Calculated properties

According to DFT (PBEsol), Mg at the Σ13 (320)[001] symmetric tilt grain boundary in fcc Cu (one solute atom per 0.69 nm²) (remark: the same calculation in r2SCAN missed its lab check) has a min E_seg vs. substitutional solute in bulk Cu (E_seg < 0: segregation favored) of -0.75 eV.